Li2TlGaTe4 (I-4), +2% uniaxial strain along [001], other dimensions held / DFT-PBEsol (remark: doubtful) / one-third of the trace of the high-frequency dielectric tensor: 9.022 / n∞ (orientational average): 3.004
Se4Sn2Te2Zr (P3m1) / r2SCAN+D3(BJ) / ΔEf: -0.7 eV per atom